First-principles data

alpha-aluminum oxide, Ruᵢ defect, in the energetically most favorable arrangement on its migration route
functional: HSE06
remark: not checked against measurements
relaxation volume (charge +2, Fermi level at the valence band top): 15.5 Å³
relaxation volume (charge +2, Fermi level at the conduction band bottom): 31.9 Å³

sublimation Ga2(C8H14BO)2(tBu)4(s) → Ga2(C8H14BO)2(tBu)4(g) (C8H14BO has SMILES [O-]B1C2CCCC1CCC2), molecular crystal, space group P1, 1 formula unit per primitive cell
functional: r2SCAN+rVV10//rev-vdW-DF2
remark: the same calculation in rev-vdW-DF2 missed its lab check on differences between like compounds
static sublimation energy (no vibrations): 194.7 kJ/mol
sublimation enthalpy at 298 K (estimated as the static energy minus 2RT): 189.8 kJ/mol

clean SrO-terminated (001) surface of tetragonal SrTiO₃, etch step CF3I(g) → CF3 (on 1 O and 2 Sr) + I (on 2 Sr) (CF3I breaking its C-I bond), 1.21 nm² surface cell
functional: r2SCAN+rVV10
remark: not checked against measurements
activation barrier (from the adsorbed state): 1.70 eV
transition-state energy (relative to the separated reactants): 0.75 eV
reverse barrier: 4.43 eV

interstitial O in amorphous InGaZnO4 (cooled at 3 K/ps), mean over sites
functional: DD-PBE0
remark: a learned potential made the glass; not checked against measurements, and a related check on crystals missed
transition level below conduction band (0/-2): 1.35 eV
transition level above valence band (0/-2): 2.19 eV

gaseous CClBr3, name: tribromochloromethane
functional: r2SCAN-D4//ωB97X-D3(BJ)
remark: not checked against measurements; the ion is at best metastable
adiabatic ionization energy (the cation is rearranged): 9.86 eV

free-standing (112) slab of tetragonal (P42/nmc) HfO₂ with 8 cation layers, top and bottom surfaces each with 1 O swapped for as many NH per 36 Å², Miller indices of the 3.6 × 3.6 × 5.2 Å cell
functional: LDA on r2SCAN+rVV10 geometries
remark: not checked against measurements
energy of the crystal that it was cut from relative to the bulk monoclinic (P21/c) phase: 114.6 meV per cation

the aqueous cleavage of the Si-Cl bond of SiCl(OH)2-Cl by HF2⁻, 3 further explicit waters, etchant at 1 mol/L, associative path
functional: LC-ωPBE-D3(BJ)/SMD//B3LYP-D4
remark: this method missed its lab check; the change with temperature is unreliable
log10 of the Eyring rate per bond in s⁻¹ (80 °C, 1 mol/L of etchant): 5.3

Mo5Ge3C in P63/mcm, r2SCAN structure
functional: r2SCAN + spin-orbit coupling + Boltzmann transport with a constant mean free path
remark: not checked against measurements
transverse orbital magnetoresistance Δρ/ρ (averaged over three axes, with field times mean free path at 100 T nm): 2.1 %
transverse orbital magnetoresistance Δρ/ρ (averaged over three axes, with field times mean free path at 1000 T nm): 59 %
longitudinal orbital magnetoresistance Δρ/ρ (averaged over three axes, with field times mean free path at 100 T nm): 0.90 %
longitudinal orbital magnetoresistance Δρ/ρ (averaged over three axes, with field times mean free path at 1000 T nm): 18 %

reconstructed hydroxylated hexagonal La₂O₃(0001) (OH-terminated) with 10.0 OH/nm² replaced by Cl, 1.20 nm² surface cell
functional: r2SCAN+rVV10
remark: a rebuilt layer, which a real surface needn't reach; from a provisional projection
mean ICOHP of the intact back bonds to O before the modification (lifted surface La bonded to 4 Cl of the added atoms): -3.00 eV
mean ICOHP of the intact back bonds to O after the modification (lifted surface La bonded to 4 Cl of the added atoms): -5.01 eV

Ca and Hf co-doped wurtzite AlN (8.33% and 8.33% of cation sites, respectively), (0001) film, 0% epitaxial strain, one Al₄₀Ca₄Hf₄N₄₈ SQS supercell
functional: r2SCAN+rVV10
effective coordination number of Al: 3.9
mean bond length of Al: 1.901 Å
effective coordination number of Ca: 4.0
mean bond length of Ca: 2.249 Å
effective coordination number of Hf: 4.1
mean bond length of Hf: 2.051 Å

water interstitial (H2O or 2 OH) in amorphous In-Ga-Zn oxide of atomic ratio In:Ga:Zn = 2:1:2, at a site beside a void where it rests at charge 0 as two hydroxyls, with O bonded to In at 2.11 Å, In at 2.22 Å, and O bonded to Ga at 1.85 Å, In at 2.16 Å
functional: r²SCAN
remark: a learned potential made the glass; not checked against measurements, and a related check on crystals missed; one site in one model
energy as two hydroxyls less that as the whole molecule: -0.28 eV

gaseous Mo(CO)4(PH3), name: tetracarbonyl(phosphine)molybdenum
functional: ωB97X-D3(BJ)
Hirshfeld charge on the Mo atom: 0.22 e
least positive Hirshfeld charge on one carbonyl ligand: -0.16 e
most positive Hirshfeld charge on one carbonyl ligand: -0.07 e
Hirshfeld charge on the phosphine ligand: 0.15 e